Computed values

formula  space group  case  theory  remark  isotropic hf interaction constant a of ⁶⁹Ga [MHz]  axial hyperfine coupling constant b of ⁶⁹Ga (with A∥ = a + 2b) [MHz]
wurtzite gallium(III) nitride  P6_3mc, #186  zinc–fluorine defect pair (Zn_Ga–F_i), charge -1, spin 1/2, about Cs symmetry, nucleus: Ga with 4 N at 1.89 to 1.96 Å, 1.89 Å from the atom with the most spin  r²SCAN on HSE06 geometries  the isotropic part lacks core polarization; in a test radical the isotropic part was over 25% off the all-electron value  -104  2.01
monoclinic gallia  -  beryllium–magnesium defect pair (Be_Ga–Mg_Ga), charge -1, spin 1/2, on the Ga site with 4 O at a mean 1.84 Å and the Ga site with 6 O at a mean 2.00 Å, about C1 symmetry, nucleus: Ga with 4 O at 1.81 to 1.91 Å, 1.91 Å from the atom with the most spin  HSE  the isotropic part lacks core polarization  -80.5  -1.37